ScNbSe₄ [P2/m]
functional: rVV10
density of states within about 0.2 eV of the Fermi level: 0.218 states/eV per atom

TaGe2 [P6222], (0001) surface, 11.2 Å film
functional: PBE
density of states within about 0.2 eV of the Fermi level: 0.700 states/eV per atom

Al₂Cu (101̄0) [P3̄m1], 4.9 Å film
functional: PBE
density of states within about 0.2 eV of the Fermi level: 0.470 states/eV per atom

ordered Zr₀.₅Ti₀.₅Ge [R3̄m]
functional: LDA
density of states within about 0.2 eV of the Fermi level: 0.283 states/eV per atom
mean Fermi velocity: 3.649 10⁵ m/s

TiSi (titanium monosilicide), slab model of the (010) surface, about 8 Å thick, with Zr for the outermost Ti
functional: PBE
density of states within about 0.2 eV of the Fermi level: 0.634 states/eV per atom

TiNiCuZn [P4mm]
functional: PBEsol
density of states within about 0.2 eV of the Fermi level: 0.722 states/eV per atom
mean Fermi velocity: 3.108 10⁵ m/s

B2 ruthenium aluminide (110) [Pm3̄m], 4.2 Å film
functional: r2SCAN+D3(BJ)+SOC
density of states within about 0.2 eV of the Fermi level: 1.355 states/eV per atom

NbW₄ (110) [I4/mmm], 4.5 Å film
functional: PBEsol
density of states within about 0.2 eV of the Fermi level: 1.112 states/eV per atom

InAl₆, slab model of the (100) surface, about 14 Å thick ({221} on the underlying cubic axes)
functional: LDA
density of states within about 0.2 eV of the Fermi level: 0.430 states/eV per atom

WGe₂ (tungsten digermanide) [I4/mmm], (001)-oriented surface, 4.1 Å film
functional: PBE
density of states within about 0.2 eV of the Fermi level: 1.197 states/eV per atom

Ta₂VC₃ (110) [I4/mmm], 8.7 Å film
functional: PBEsol
remark: doubtful: the k-mesh, or the interpolation on it, may be too coarse
density of states within about 0.2 eV of the Fermi level: 0.469 states/eV per atom

Rh, (111) film, about 9 Å thick
functional: revPBE
density of states within about 0.2 eV of the Fermi level: 1.682 states/eV per atom

TiO (titanium monoxide) [P6̄2m], (101̄0)-oriented surface, 7.1 Å film
functional: PBE+rVV10L+U
density of states within about 0.2 eV of the Fermi level: 0.472 states/eV per atom

rock-salt TiN [Fm-3m]
functional: PBEsol
density of states within about 0.2 eV of the Fermi level: 0.393 states/eV per atom
mean Fermi velocity: 7.467 10⁵ m/s

HgSnN₂ [R3m]
functional: PBEsol
density of states within about 0.2 eV of the Fermi level: 0.244 states/eV per atom
mean Fermi velocity: 1.956 10⁵ m/s

PbBi [P21/m], (010) surface, 13.4 Å film
functional: PBEsol
density of states within about 0.2 eV of the Fermi level: 0.500 states/eV per atom

bcc Fe [Im-3m], (111) surface, 4.9 Å film
functional: PBEsol
remark: doubtful
density of states within about 0.2 eV of the Fermi level: 1.172 states/eV per atom
spin polarisation near the Fermi level: -32.08 %

Ti₂VCN₂ [Immm]
functional: PBEsol
density of states within about 0.2 eV of the Fermi level: 0.448 states/eV per atom

Sb₃GaSe₄Te₂ [Cm]
functional: LDA
density of states within about 0.2 eV of the Fermi level: 0.099 states/eV per atom
shear modulus (Hill average): 17.33 GPa
Young's modulus (Hill average): 45.52 GPa
Poisson's ratio (Hill average): 0.313

CuAl₅, slab model of the (001) surface, about 13 Å thick ({111} on the underlying cubic axes), with Pt for the outermost Al
functional: RPBE
remark: doubtful
density of states within about 0.2 eV of the Fermi level: 0.286 states/eV per atom

ZnSiPAs [R3m]
functional: LDA
density of states within about 0.2 eV of the Fermi level: 0.063 states/eV per atom

ZrTi₂N₃ (001) [Immm], 9.2 Å film
functional: LDA
density of states within about 0.2 eV of the Fermi level: 0.367 states/eV per atom

MnP-type platinum monogermanide (100), 8.7 Å film
functional: PBE
density of states within about 0.2 eV of the Fermi level: 0.451 states/eV per atom

ScMn₂ Laves phase (101̄0), 12.6 Å film
functional: r²SCAN
remark: doubtful
density of states within about 0.2 eV of the Fermi level: 0.910 states/eV per atom

Heusler Ni₂MnSn [Fm3̄m]
functional: PBE
density of states within about 0.2 eV of the Fermi level: 0.652 states/eV per atom
mean Fermi velocity: 4.483 10⁵ m/s
spin polarisation near the Fermi level: -26.35 %
largest spin moment on one atom: 3.471 μB

4H-NbSe2 [P-6m2], sheet, 1 layer
functional: rev-vdW-DF2
density of states within about 0.2 eV of the Fermi level: 0.892 states/eV per atom

Mn₃Ir, slab model of the (0001) surface, about 8 Å thick, with Al for the outermost Mn
functional: PW91
density of states within about 0.2 eV of the Fermi level: 0.919 states/eV per atom

VSnSe₄ [P2/m], 2D sheet, 2 layers
functional: LDA
density of states within about 0.2 eV of the Fermi level: 0.494 states/eV per atom
spin polarisation near the Fermi level: 38.30 %
largest spin moment on one atom: 0.858 μB

α-tungsten diphosphide (100), 11.2 Å film
functional: PBE
density of states within about 0.2 eV of the Fermi level: 0.463 states/eV per atom

Mg₃Au (0001) [P6₃/mmc], 8.5 Å film
functional: PBE
remark: doubtful
density of states within about 0.2 eV of the Fermi level: 0.394 states/eV per atom

TaW (010) [Cmmm], 9.1 Å film
functional: PBEsol
density of states within about 0.2 eV of the Fermi level: 0.773 states/eV per atom

oP10-chromium tetraboride
functional: PBEsol
density of states within about 0.2 eV of the Fermi level: 0.084 states/eV per atom